Computed values

C8H4Cu3N7 (space group C2/c) by r2SCAN+rVV10 → electron mass (at 12° from c) 16 m_e, electron mass (along b) 27 m_e, electron mass (at 12° from the normal to the bc plane) 28 m_e
CrAcNa₂H₈ (space group P-3m1) by r²SCAN → energy of formation -0.33 eV per atom
SnCa₄S₅ (space group I4/mmm) by r²SCAN → electron mass (in the ab plane) 0.11 m_e
W₃CsBr₃Cl₄ (space group P-31c) by r2SCAN+U+rVV10 → shear modulus 6.7 GPa, Young's modulus 17.5 GPa, Poisson ratio 0.30, density 5.51 g/cm³, hydrostatic bulk modulus 14.9 GPa, universal anisotropy index 1.7